Computed values

- Ru diffusion along the Σ3 (112)[1-10] symmetric tilt grain boundary in bcc Mo: RPBE (remark: the same calculation in r2SCAN missed its lab check) segregation energy from the Mo lattice interior, most stable bulk site as reference (negative = stable segregation) -0.41 eV